Calculated properties

Compound, Symmetry, Case, Functional, Remark, Result
monoclinic ZrO2, "P21/c, monoclinic", "defect pair of a C-for-O substitution and a Ca-for-Zr substitution, charge -1, spin 1/2, on the O site with 3 Zr at a mean 2.09 Å, about C1 symmetry, nucleus: O with 3 Zr at 2.06 to 2.10 Å, 2.77 Å from the atom with the most spin", DFT-HSE06, -, net p spin on the atom (in its PAW sphere) 0.021 electrons
non-crystalline In–Ga–Zn oxide with [In]:[Ga]:[Zn] = 2:1:1, -, "H atom (neighbours In at 1.87 Å (which has 5 O), In at 1.94 Å (4 O); nearest O at 2.62 and 2.74 Å) at an O vacancy with one H 2.2 Å away (charge -1; as H on metal; the missing O was bonded to 1 In and 2 Ga; the metals nearest to the vacant site are Ga at 1.0 Å, Ga at 1.8 Å, In at 2.7 Å, In at 3.0 Å and Zn at 3.4 Å)", HSE06 on r2SCAN geometries, "such values missed their lab check, which had only other elements; a learned potential made the glass; metals trap two of the electrons, and in HSE06 such forms are almost never as stable as charge +1", quadrupole coupling C_Q of ²H 0.063 MHz; field-gradient asymmetry η 0.15
α-Ga2O3 (R-3c) with 1.56 at.% of the Ga sublattice occupied by Nb (6.5×10^20 cm^-3), -, "periodic dopants in charge state q = 0, undoped lattice parameters from r2SCAN, w/o SOC", LAK on r2SCAN geometries, "not checked against measurements; dopant states pin the Fermi level, so the carrier count is an estimate", share of the conduction band edge on Nb 0.2 %; spin splitting of the conduction band edge (minority minus majority) 0.010 eV
amorphous In-Ga-Zn oxide (In:Ga:Zn = 4:1:1), -, "O atom (bonded to 2 In, 1 Ga and 1 Zn; 3.78 Å from the defect) at an O vacancy (charge 0; the missing O was bonded to 3 In; nearest metals In at 1.5 Å, In at 2.3 Å, In at 2.8 Å, In at 3.8 Å and In at 3.9 Å)", DFT-r2SCAN, such values missed their lab check; a learned potential made the glass; includes a lasting rearrangement of the glass, quadrupole coupling C_Q of ¹⁷O -2.98 MHz; field-gradient asymmetry η 0.78
cubic Ta, "Im-3m, cubic", diffusion of interstitial Rh, DFT-r2SCAN, this method missed its lab check, energy of the highest saddle above the substitutional guest 4.10 eV
β-Ga2O3, C2/m, "Si on Ga's site next to Zn on Ga's site, charge 0, at a 4-fold site of Ga, C1 symmetry, local vibrational mode: the 4th highest of 4, mostly of atoms other than the defect's Si", DFT-r2SCAN, may lie within the host's longitudinal optical band, share of the mode's kinetic energy (on an O 1.67 Å from the defect's Si) 0.43; share of the mode's kinetic energy (on an O 1.65 Å from the defect's Si) 0.20; share of the mode's kinetic energy (on an O 1.66 Å from the defect's Si) 0.09; share of the mode's kinetic energy (on the defect's Si) 0.07; share of the mode's kinetic energy (on an O 1.62 Å from the defect's Si) 0.07
cubic PtAl2, "Fm-3m, cubic", "fluorite structure, [100] tension at a constant hydrostatic pressure of 4 GPa, other stress components relaxed, stress and strain relative to the hydrostatic state", DFT-r2SCAN, past the first instability in r2SCAN, true tensile stress (at 40% tensile strain) 37.3 GPa; true tensile stress (at 42.5% tensile strain) 38.9 GPa; true tensile stress (at 45% tensile strain) 40.3 GPa; true tensile stress (at 47.5% tensile strain) 41.4 GPa; true tensile stress (at 50% tensile strain) 42.2 GPa; true tensile stress (at 52.5% tensile strain) 42.9 GPa
otherwise H-terminated 3C-SiC(001)-(2×1), -, "band of the bend of SiH bonded to two C and Si (the lower in wavenumber of 2 such; one mode per cell) at the reacting site after the step C2H2(g) → C2H2* (at the two atoms of one dimer (bare Si and bare Si)), 1.5 nm² supercell", r2SCAN+rVV10, "not checked against measurements; the product may have lower forms; less sure, as it couples to atoms that were held", "infrared intensity (per cell, field normal to the surface) 0.3 km/mol"